DFT results

| Compound | Space group | Case | Functional | Remark | Result |
|---|---|---|---|---|---|
| Ba$_{2}$Ag$_{6}$As$_{5}$(101) surface | I4/mmm, no. 139 | t$_{film}$ = 4.5 Å | BEEF-vdW | doubtful: it includes the strain energy of another functional's geometry | surface energy per unit area 0.5 J m-2 |
| ScW(100) surface | P4/nmm, no. 129 | t$_{film}$ = 11.2 Å | DFT-r2SCAN | - | average distance from each atom to its closest neighbor 2.718 angstrom; slab thickness d between the centres of the outermost atoms 9.781 angstrom; closest atom–atom distance 2.488 angstrom |